Computed values

Crystal	Symmetry	System	Method	Remark	Result
ordered Ga0.5Al0.5Sb	#115	substitutional platinum on the gallium site (PtGa), ordered alloy	DD-RSH-CAM	a charge may not be stable	lowest stable charge -2 e
cleavage of the Si–N bond of the silicon nitride cluster model Si(OH)3-NH2 by HF in aqueous solution	-	1 extra explicit H2O, 1 M etchant, associative mechanism	LC-ωPBE-D3(BJ)/SMD//B3LYP-D4	this method missed its lab check; another of the molecules may react from a side branch more easily; ωB97M-V's Si-N barriers are far below those from measured etch rates	Gibbs energy barrier at 25 °C (largest rise from the reactants or any minimum reached first) 30.5 kJ/mol; log10 of the Eyring rate per bond in s⁻¹ (25 °C, 1 mol/L of etchant) 7.5
the reaction Ir(CH2CHCHCH2)Cp(g) + 10 H2O(g) → Ir(s) + CH2CHCHCH2(g) + 5 CO2(g) + 25/2 H2(g)	-	-	RPBE//rev-vdW-DF2	this method missed its lab check, putting depositions too far uphill	electronic reaction energy 2.95 eV; reaction free energy with each gas at 1 bar (200 °C) -3.19 eV; reaction free energy with each gas at 1 bar (300 °C) -4.01 eV; reaction free energy with each gas at 1 bar (400 °C) -4.87 eV
reaction H2* → 2 H* on Si-terminated tetragonal MoSi2(112) precovered with 8.1 Cl per nm²	-	1.24 nm² of surface per periodic cell	r2SCAN+rVV10//rev-vdW-DF2	the same calculation in rev-vdW-DF2 missed its lab check on clean surfaces' barriers; the layer has a lower arrangement that the search missed; the surface itself rearranges; counts from the reactant's rearranged layer; may include a further rebuilding of the surface; DFT didn't follow the whole path	energy of the transition state relative to the gas-phase reactant 0.64 eV
(In, H) co-doped rutile TiO2 (2 Ti-site In and 2 interstitial H in 8 f.u.)	-	most favorable arrangement found, cell and ions relaxed, space group Pm, axes referred to ideal rutile, a ≤ b	LDA	not checked against measurements; undoped rutile TiO2 comes out much too soft; includes local shifts around the defects	mean polar displacement of Ti along a 0.002 Å; mean polar displacement of Ti along b 0.045 Å; mean polar displacement of Ti along c 0.000 Å; ionic polarization from formal charges 3.8 μC/cm²
α-GaN	-	sulfur–fluorine defect pair (S_{N}–F_{i}), charge 0, Cs symmetry, local vibrational mode: the 4th highest of 7, in a phonon gap	r2SCAN	-	share of the mode's kinetic energy (on the defect's F) 0.68; share of the mode's kinetic energy (on an N 2.34 Å from the defect's F) 0.04; share of the mode's kinetic energy (on an N 2.35 Å from the defect's F) 0.04; share of the mode's kinetic energy (on an S 2.35 Å from the defect's F) 0.03; share of the mode's kinetic energy (on an N 2.45 Å from the defect's F) 0.03; share of the mode's kinetic energy (on an N 2.44 Å from the defect's F) 0.03
4H-SiC(000-1) with one H on each top C atom, after adsorbing 2.0 HF per nm²	-	reaction HF(g) → HF(surface, split or whole), simulation cell with a 0.98 nm² cross-section parallel to the surface	HSE06//r2SCAN+rVV10	r2SCAN+rVV10 missed its lab check on metals; a rebuilt layer, which a real surface needn't reach; on the hexagonally stacked one of this polytype's two terraces	mean reaction energy (from zero up to this coverage) -0.65 eV; mean reaction energy (from 1.0 per nm² up to this coverage) -0.62 eV
the aqueous cleavage of the Ge-Ge bond of Ge(OGeH3)2(GeH3)-GeH3 (a cluster model of germanium under its native oxide) by water	-	3 further explicit waters, in pure water, associative path	ωB97M-V/SMD//B3LYP-D4	this method missed its lab check; ωB97M-V's barriers for Ge and SiGe are far above those from measured etch rates	gas-phase electronic part of the Gibbs energy barrier at 25 °C 102.8 kJ/mol; continuum solvation part of the Gibbs energy barrier at 25 °C -21.0 kJ/mol; zero-point part of the Gibbs energy barrier at 25 °C 3.8 kJ/mol; thermal enthalpy part of the Gibbs energy barrier at 25 °C -4.4 kJ/mol; entropic (-TΔS) part of the Gibbs energy barrier at 25 °C 57.2 kJ/mol